At the a learned potential (on structures that it relaxed and DFT didn't) level, scheelite-type WBaO4 (ion: H, by: interstitial, directions: 3) shows a ML-potential 3D percolation barrier for interstitial H migration of 0.503 eV.

At the a learned potential (on structures that it relaxed and DFT didn't) level, scheelite WSrO4 (ion: H, by: interstitial, directions: 3) shows a ML-potential 3D percolation barrier for interstitial H migration of 0.582 eV.

At the a learned potential (on structures that it relaxed and DFT didn't) level, scheelite-type VYO4 (ion: H, by: interstitial, directions: 3) shows a ML-potential 3D percolation barrier for interstitial H migration of 0.683 eV.

At the a learned potential (on structures that it relaxed and DFT didn't) level, LiNbO3-type ZnTiO3 (R3c) (ion: H, by: interstitial, directions: 3) shows a ML-potential 3D percolation barrier for interstitial H migration of 0.704 eV.